Computed values

[DFT-r2SCAN] GaSc₂Te in Cmcm, #63: formation energy from the elements = -1.04 eV atom⁻¹